First-principles data

compound  symmetry  case  theory  remark  substitution energy E_sub [eV]
Pt1 S1 Se1  P3̄m1  substitutional gallium impurity at the platinum site (Ga(Pt)), 1 in 8  rev-vdW-DF2  -  -0.32
Co7 Hf4 Si6  Im3̄m  substitutional aluminum impurity at the cobalt site (Al(Co)) (6-fold site), 1 in 14  PBEsol  -  2.19
Cd1 Hg1 Mg2 Te4  I4̄  substitutional iodine impurity at the tellurium site (I(Te)), 1 in 16  PET-OMat-S (machine-learned potential)  -  -0.04
chalcostibite CuSbS₂  -  substitutional silver impurity at the antimony site (Ag(Sb)), 1 in 8  optB88-vdW  doubtful: it includes the strain energy of another functional's geometry  0.73
As5 Ga4 In2 Sb1  C2  substitutional tellurium impurity at the arsenic site (Te(As)) (site 1 of 3), 1 in 10  PBEsol  doubtful: it relaxed to a cell whose proportions differ from the given one's by over 8%  0.42
Al1 Mn1  Pm3̄m  substitutional beryllium impurity at the aluminum site (Be(Al)), 1 in 16  PBEsol  -  0.52
Mg3CdSn2O8  Imm2  Cl substituting for O (next to 1 Cd, 2 Mg and 1 Sn), 1 in 16  LAK  doubtful: it includes the strain energy of another functional's geometry  3.42
BaSr2Cu  R3m  K substituting for Sr (site 2 of 2), 1 in 14  mBEEF  doubtful: it includes the strain energy of another functional's geometry  0.74
Ba2 In3 Mg1 Pd4  C222  substitutional rubidium impurity at the barium site (Rb(Ba)), 1 in 6  HSE06  -  1.69
Cd1 Mg1 S1 Se1  Cm  substitutional sodium impurity at the magnesium site (Na(Mg)) (next to 1 S and 3 Se), 1 in 8  PET-OMat-S (machine-learned potential)  -  1.49
Bi2 O6 Sr1 Zr1  R3  substitutional tin impurity at the bismuth site (Sn(Bi)) (site 2 of 2), 1 in 8  r2SCAN  -  0.43
Ba2CuZnO4  P4/mmm  Ga substituting for Zn, 1 in 4  optPBE-vdW  doubtful: it includes the strain energy of another functional's geometry  0.49
Ba5 Sb4  P2₁/c  substitutional radium impurity at the barium site (Ra(Ba)) (site 1 of 3), 1 in 20  r2SCAN  doubtful: it includes the strain energy of another functional's geometry  0.31
Au1 Mg4 Sn1  R3̄m  substitutional zinc impurity at the magnesium site (Zn(Mg)) (10-fold site), 1 in 16  r2SCAN  -  0.48
Cu1 Ge2 Ir1 La1  I4̄m2  substitutional cobalt impurity at the iridium site (Co(Ir)), 1 in 5  r2SCAN  -  0.41
Bi3 Pt2 Te1  P3̄  substitutional selenium impurity at the tellurium site (Se(Te)), 1 in 6  PBEsol  -  0.09
Cs1 H1 S1  I4/m  substitutional chlorine impurity at the sulfur site (Cl(S)), 1 in 8  MACE-MPA-0 (machine-learned potential)  -  -0.69
Ba1 O5 Rh1 Sr2  Immm  substitutional indium impurity at the rhodium site (In(Rh)), 1 in 4  r2SCAN  doubtful  -1.05
Ag6 Sr1 Zn6  C2/m  substitutional gold impurity at the zinc site (Au(Zn)) (site 1 of 2), 1 in 12  SOGGA  doubtful: it includes the strain energy of another functional's geometry  -0.40
Ge2 Si5 Sn5  P3m1  substitutional phosphorus impurity at the silicon site (P(Si)) (site 5 of 5), 1 in 15  SCAN+rVV10  doubtful: it includes the strain energy of another functional's geometry  0.48
6R-TaSe₂  -  substitutional titanium impurity at the tantalum site (Ti(Ta)) (site 1 of 2), 1 in 8  rVV10  doubtful: the cells may differ in a second way, such as a distortion that only some of them made, so their differences needn't come from the stated change  -1.14
SrCaPb2Te4  P2/m  Bi substituting for Pb (site 1 of 2), 1 in 8  vdW-DF  doubtful: it includes the strain energy of another functional's geometry  1.66
Ge1 Si15  R3  substitutional antimony impurity at the silicon site (Sb(Si)) (site 5 of 7), 1 in 30  PET-MAD-S 1.6 (machine-learned potential)  -  0.44
delta′-NbN  P6₃/mmc  substitutional cadmium impurity at the niobium site (Cd(Nb)), 1 in 18  r2SCAN  -  4.70